Simulation summary

SrAlNbO5 (C2/c) | HSE06 | theoretical widest gap near the Fermi level 4.732 eV | theoretical gap between filled and empty levels 4.732 eV
ordered Mg0.4Zn0.6Se0.8Te0.2 (11-20) surface (R3m), film 4.1 angstroms in thickness | HSE06 | surface energy 0.25 J/m2
NiCoRuNb (Pmmm), neutral v_Co, 32-atom supercell, elemental reference states | r2SCAN (remark: doubtful: it includes the strain energy of another functional's geometry) | formation energy 1.75 eV
Sn2TiS2Se4 (P-3m1), I_Se (next to 3 Ti), 1/16 substitution | r2SCAN+rVV10 (remark: doubtful) | substitution energy -0.21 eV
CuPd7P2 (100) surface (I4/mmm), film 5.8 angstroms in thickness | HSE06 | work function 4.67 eV
VWTa2S8 (Imm2), neutral Va_Ta, 24-site supercell | r2SCAN+rVV10+SOC | density of states within about 0.4 eV of the Fermi level 0.473 states/eV per atom
ZnTe (F-43m), Re substituting for Zn, 1 in 16 | PBEsol | substitution energy 4.73 eV
In2S3 (Pbam), sheet, 1 layer | rVV10 | theoretical smallest direct gap 1.804 eV [measured: bulk In2S3 (β, I41/amd): smallest direct gap 2.03 eV (300 K, optical)]
Rh2IrTa3 (101) surface (P4/mmm), film 11.0 angstroms in thickness | HSE06 (remark: doubtful: it includes the strain energy of another functional's geometry) | surface energy 2.80 J/m2
TaNb2W3 (P4/mmm), (110) surface, 4.5 Å film | LDA (remark: doubtful: it includes the strain energy of another functional's geometry) | surface energy 3.31 J/m2
MgSc3Ir2, (110) film, about 9 Å thick (on the ordered crystal's own axes), with Ni for the outermost Ir | r2SCAN (remark: doubtful) | density of states within about 0.2 eV of the Fermi level 0.650 states/eV per atom
Ba3Mn2CoO9 (R3m), neutral O vacancy (site 1 of 3), 30-atom cell, from the pure elements | PBEsol | formation energy 2.79 eV